DFT results

Y3Rh2Zn3 [P-62m] / GGA-PBEsol / volume per atom 19.7 Å3/atom
Hg3Se2Te3Zn2 (010) [Cm], thickness t = 6.5 Å / GGA-PBEsol / surface energy σ 0.23 J/m2
MoPtNi2 [Pnma] / N12 / mean density of states in a window of roughly ±0.4 eV centred on EF 0.821 states/eV per atom
Al3Ni2Sc [P63/mmc], point defect Cu_Ni, 1 in every 16 substituted / GGA-PBEsol / mean density of states in a window of roughly ±0.4 eV centred on EF 0.430 states/eV per atom